Computed values

* Ta2VNb3C6 [C2/m, monoclinic], under biaxial strain of +0.75% in the (100) plane: PET-OMAD-S (machine-learned potential) elastic strain energy 2.282 meV per atom, mean in-plane stress σ∥ (positive = tensile) 4.562 GPa
* AsSbSeTe2, 2D slab, in-plane strain: +3%, biaxial: MACE-MPA-0 (machine-learned potential) elastic strain energy 11.61 meV per atom, average in-plane stress (tensile positive) 1.980 N/m